Calculated properties

optB88-vdW//rev-vdW-DF2 gives the reaction Ru(tmm)(CO)3* → Ru(tmm)(CO)2* + CO* on Ru(0001) precovered with 10.1 O per nm² (1.59 nm² cell, tmm: trimethylenemethane) (remark: the same calculation in rev-vdW-DF2 missed its lab check on clean surfaces' barriers; the clean surface's value is doubtful) a coverage-induced shift of the transition-state energy from its clean-surface value, both relative to the gas phase of 1.79 eV.
optB88-vdW//rev-vdW-DF2 predicts that the reaction Ir(MeCp)(chd)* + O* → Ir(cyclo[C(CH2)CHCHCHCH])(chd)* + OH* on Ir(111) precovered with 5.0 O per nm² (1.61 nm² cell, chd: 1,3-cyclohexadiene) (remark: the same calculation in rev-vdW-DF2 missed its lab check on clean surfaces' barriers; the clean surface's cell may differ in width) has a coverage-induced shift of the transition-state energy from its clean-surface value, both relative to the gas phase of 0.35 eV.
r²SCAN+rVV10//rev-vdW-DF2 predicts that the reaction C2H5* → C2H4* + H* on Al-terminated θ-CuAl2(001) precovered with 10.9 O per nm² (1.46 nm² cell) (remark: the same calculation in rev-vdW-DF2 missed its lab check on clean surfaces' barriers; the layer has a lower arrangement that the search missed; the surface itself rearranges; may include a further rebuilding of the surface) has a coverage-induced shift of the transition-state energy from its clean-surface value, both relative to the gas phase of -0.58 eV.
r²SCAN+rVV10//rev-vdW-DF2 gives the reaction Rh(acac)(cod)* → Rh(cod)* + acac* on Rh(111) precovered with 3.8 NH per nm² (1.57 nm² cell, acac: acetylacetonate, cod: 1,5-cyclooctadiene) (remark: the same calculation in rev-vdW-DF2 missed its lab check on clean surfaces' barriers; DFT didn't follow the whole path; the slab's lower magnetic state isn't used; the clean surface's value is doubtful) a coverage-induced shift of the transition-state energy from its clean-surface value, both relative to the gas phase of 0.72 eV.
rev-vdW-DF2 predicts that the reaction MoH2Cp2* → MoHCp2* + H* on Mo(110) precovered with 4.6 NH per nm² (1.75 nm² cell) (remark: this method missed its lab check on clean surfaces' barriers; the clean surface's value is doubtful) has a coverage-induced shift of the transition-state energy from its clean-surface value, both relative to the gas phase of 0.55 eV.
rev-vdW-DF2 gives the reaction MoO2Br2* + Si* → MoO2Br* + SiBr* on Si-terminated tetragonal MoSi2(112) precovered with 12.1 O per nm² (1.24 nm² cell) (remark: this method missed its lab check on clean surfaces' barriers; the layer has a lower arrangement that the search missed; the barrier may be too high, as the path starts above the reactants' lowest state; the saddle has no imaginary mode on a rigid slab; the surface itself rearranges; the layer rearranges into a higher form than its reference, and a lower one may exist; may include a further rebuilding of the surface; the clean surface was searched harder than the layer; it binds differently on the clean surface) a coverage-induced shift of the transition-state energy from its clean-surface value, both relative to the gas phase of 4.51 eV.
rev-vdW-DF2 gives the reaction Ti(C6H6)2* → Ti(C6H6)* + C6H6* on Si-terminated C54-TiSi2(111) precovered with 17.6 Si per nm² (1.82 nm² cell) (remark: this method missed its lab check on clean surfaces' barriers; the layer is metastable; DFT didn't follow the whole path; the clean surface's cell may differ in width; the clean surface's value is doubtful) a coverage-induced shift of the transition-state energy from its clean-surface value, both relative to the gas phase of -0.09 eV.